First-principles data

WC run on tetragonal WIn₂O₆ (001) surface (space group P4₂/mnm, no. 136), 19.3 Å film (remark: doubtful: it includes the strain energy of another functional's geometry) finished: γ_surf = 1.25 J/m²
r2SCAN+rVV10 run on α-molybdenum(III) chloride finished: theoretical widest gap in the density of states around E_F = 2.104 eV, theoretical gap between the highest occupied and lowest unoccupied levels = 2.104 eV
GGA-PBE run on monoclinic Cu₅Ni₂ (100) surface (space group C2/m, no. 12), 12.3 Å film finished: vacuum work function = 4.57 eV
GGA-PBEsol run on monoclinic tantalum diphosphide (TaP₂) (space group C2/m, no. 12), (100) face, 7.7 Å film finished: γ_surf = 2.62 J/m²
DFT-LDA run on Zn₂MgS₃, thin film exposing the (010) face, about 12 Å thick ({110} on the underlying cubic axes) finished: theoretical bandgap = 2.54 eV
GGA-PBE run on cristobalite-like germanium(IV) selenide (110) surface (space group I4̄2d, no. 122), 12.2 Å film finished: E_vac − E_CBM = 4.47 eV
PET-OMAD-S (machine-learned potential) run on cubic ReSTe (space group F4̄3m, no. 216) finished: ΔE_f = -0.41 eV atom⁻¹
GGA-PBEsol run on cubic Tl₂Y₆SiC (space group Fm3̄m, no. 225) finished: V/N = 26.1 A^3/atom
GGA-PBEsol run on orthorhombic VNb₄TaN₆ (space group Amm2, no. 38) finished: theoretical bandgap = 0.00 eV
PET-MAD-S 1.6 (machine-learned potential) run on Sn4C3Ge (space group R3m), (11-20) surface, 3.8 Å film finished: γ_surf = 0.88 J/m²
GGA-PBEsol run on orthorhombic NiTiGe₂ (100) surface (space group Pmn2₁, no. 31), 7.7 Å film finished: vacuum work function = 4.36 eV
GGA-PBE run on trigonal AlInScN₃ (space group P3̄m1, no. 164), C-on-N substitution (next to 6 In), 1 in 24 (remark: doubtful) finished: total magnetization of the cell = 0.375 μB, maximum local spin moment = 0.102 μB
r²SCAN run on WMoS4 (space group P-3m1), Bi substituting for Mo, 1 in 8 (remark: doubtful) finished: total magnetization of the cell = 0.999 μB
PBE+D3 run on rhombohedral Zn₃CdO₄ (space group R3m, no. 160), N-on-O substitution (site 4 of 4), 6.25% N finished: theoretical gap between the highest occupied and lowest unoccupied levels = 0.000 eV
GGA-PBEsol run on LaLuO3 (space group P3m1) finished: lattice parameter a = 3.729 angstrom, length of lattice vector c = 5.855 angstrom, density = 8.522 g/cm^3, mean NN distance = 2.255 angstrom, avg. distance from Lu to its 4 NNs = 2.166 angstrom
GGA-PBEsol run on GaInAl₄Se₆, 2D sheet (remark: doubtful) finished: E_vac − E_CBM = 3.90 eV
GGA-PBE run on hcp elemental iron (0001) surface, 9.5 Å film (remark: doubtful) finished: DOS within ~0.2 eV of E_F = 1.771 states/eV per atom
GGA-PBEsol run on monoclinic TiGe₂O₆ (001) surface (space group C2, no. 5), 5.8 Å film finished: E_vac − E_CBM = 4.92 eV
HSE run on OsSe2, (001) film, about 9 Å thick, with Te for the outermost Se finished: theoretical bandgap = 0.78 eV
GGA-PBEsol run on β-zirconium monosilicide finished: ΔE_f = -1.03 eV atom⁻¹; vs experiment: ZrSi (FeB type, Pnma): formation enthalpy = -37 kcal/mol (298 K)
GGA-PBEsol run on monoclinic potassium bisulfide (KHS) (space group P2₁/m, no. 11), (010) face, 7.3 Å film finished: theoretical minimum vertical band gap = 3.069 eV
GGA-PBE run on orthorhombic iron diselenide, neutral Fe-on-Se antisite defect, 24-atom cell finished: maximum local spin moment = 2.364 μB
r2SCAN+D3(BJ)-ATM run on NaY2CuS4 (space group Cmcm) finished: m_h* (harmonic average over directions) = 0.744 m_0
GGA-PBE run on trigonal Mg₄STe₃ (space group P3m1, no. 156), Bi-on-Te substitution (site 2 of 3), 1 in 12 (remark: doubtful: the moment doesn't fit the electron count, so bands are partly filled on this k-mesh) finished: total magnetization of the cell = 0.778 μB, maximum local spin moment = 0.191 μB